First-principles data

r2SCAN+rVV10 gives a (010)-oriented surface of Ba2 In1 La1 Te5 (No. 36) (Te-terminated, with Te beneath, from the bulk band edges) an ionization potential of 5.80 eV.

DFT-r2SCAN predicts that Ca1 O4 Pt2 (No. 131) has a site moments (Pt) of 0.10 μB and a site moments (O) of 0.06 μB.

DFT-r2SCAN predicts that a (001)-oriented surface of Nb1 Zn1 Zr2 (No. 123) (terminated by half a layer of Zn, with Zr beneath) has a tensile surface stress averaged over directions of 0.4 N/m.

r2SCAN with HSE06 band edges gives a vacant aluminum site (VAl) in Al1 In1 N2 (No. 122) a transition level above valence band (+3/+2) of 0.96 eV, a transition level below conduction band (+3/+2) of 1.58 eV, a transition level above valence band (+2/+1) of 1.21 eV, a transition level below conduction band (+2/+1) of 1.32 eV, a transition level above valence band (-1/-2) of 2.29 eV and a transition level below conduction band (-1/-2) of 0.24 eV.

DFT-r2SCAN predicts that a (130)-oriented surface of C3 Ca3 Cl2 (No. 63) (Cl-terminated, with Ca beneath) has a surface energy of 0.57 J/m².

DFT-HSE06 gives a boron–zirconium defect pair (BSi–ZrSi) in α-quartz SiO₂ (No. 154) a binding energy (positive if they attract) (B_Si(0) + Zr_Si(0) → B_Si–Zr_Si(0)) of 0.48 eV and a binding energy (positive if they attract) (B_Si(-1) + Zr_Si(0) → B_Si–Zr_Si(-1)) of 0.31 eV.

r2SCAN+rVV10 with HSE06 band edges gives an aluminum dopant on a magnesium site (AlMg) in alpha-Mg₃Bi₂ (2d site at (1/3, 2/3, 0.37), at the chemical potential limit minimizing the defect formation energy) a formation energy with Fermi level at valence band top (charge +1) of 0.21 eV and a formation energy with Fermi level at valence band top (charge 0) of 0.45 eV.

DFT-HSE06 gives a zinc-on-silicon antisite (ZnSi) in orthorhombic ZnSiN₂ a transition level above valence band (+3/+2) of 0.02 eV, a transition level below conduction band (+3/+2) of 4.81 eV, a transition level above valence band (+2/+1) of 0.37 eV, a transition level below conduction band (+2/+1) of 4.46 eV, a transition level above valence band (+1/0) of 0.76 eV and a transition level below conduction band (+1/0) of 4.07 eV.

r2SCAN with HSE06 band edges gives a vacant gallium site (VGa) in Ga4 O8 Ti1 (No. 12) (4i, frac. coords. 0.46 0 0.29, growth conditions minimizing the defect's E_form) a formation energy with Fermi level in mid gap of 3.07 eV.

r2SCAN+U+rVV10 gives the (11-22) surface of CdI2-type TiCl2 (P-3m1) (ending in half a plane of Cl over Ti, 2 Cl and Ti, from the bulk band edges) an ionization potential of 5.01 eV.

DFT-r2SCAN gives a (100)-oriented surface of O4 Si1 Ti1 (No. 216) (terminated by half a layer of O, with Si beneath, from the bulk band edges) an electron affinity of 3.59 eV.

r2SCAN with HSE06 band edges gives a lithium dopant on a strontium site (LiSr) in Ruddlesden-Popper Sr₂HfO₄ (No. 139) (remark: The perfect crystal gains by a distortion that a defect or a carrier set off in another calculation, so it is probably unstable at 0 K, and these numbers are for the undistorted form) a zero phonon line (electron capture at charge 0) of 4.12 eV, a relaxation energy (electron capture at charge 0) of 1.34 eV, a mean phonon energy (electron capture at charge 0) of 50 meV, a classical barrier to nonradiative capture (electron capture at charge 0) of 1.44 eV, an emission peak if radiative (electron capture at charge 0) of 2.78 eV and an emission width at 300 K (electron capture at charge 0) of 0.70 eV.

DFT-r2SCAN predicts that Hf on In's site next to a vacancy of In in InGaZnO4 (P2/m) (an ordered alloy) (remark: the host may rearrange around Hf_In–v_In(+1); Hf_In–v_In can rearrange into a lower defect) has a transition level above valence band (+1/-1) of 0.01 eV.

DFT-HSE06 predicts that the (101) surface of ZnGa2SiAs4 (I-42m) (ending in half a plane of Zn over As, from the bulk band edges) has an electron affinity of 3.41 eV.

r2SCAN on a learned potential's paths gives In migration by the vacancy mechanism in In7GaO12 (C2/c) (charge: 3, path: the easiest) a migration barrier by its own sites alone of 2.09 eV.

r2SCAN with HSE06 band edges predicts that a europium dopant on a calcium site (EuCa) in clinopyroxene CaZnGe₂O₆ has an emission width at 300 K (hole capture at charge 0) of 0.50 eV.